Calculated properties

## fluorinated wurtzite ZnO(10-10), with 11.9 F per nm², ligand transfer F* + Si(CH3)3(NMe2) → NMe2* + SiF(CH3)3, which hands NMe2 to a top Zn atom (originally bonded to 4 F and 1 O), 1.34 nm² cell
r2SCAN+rVV10 results
remark: the surface is metastable, as it has a lower form
Bader charge of the reacting F atom at the transition state: -0.87 e
Bader charge of the reacting Si atom at the transition state: 3.00 e
Bader charge of the reacting N atom at the transition state: -1.20 e